First-principles data

formula  symmetry  system  theory  remark  result
weberite-type NbLa3O7  Pnma  -  r2SCAN  -  static relative permittivity 32
MgPb3Se4  R-3m  -0.75% uniaxial strain along [1-100]  r2SCAN  -  mean lateral strain ε_lat 0.236 %
Mo4ZrHfO16  C2  +1% biaxial strain in the (001) plane  vdW-DF2  -  calculated Eg 2.9 eV
InCd2AuSe4  Cm  -  PET-MAD-S 1.6 (machine-learned potential)  without LO-TO splitting  maximum zone-center phonon frequency (no LO-TO splitting) 212 cm⁻¹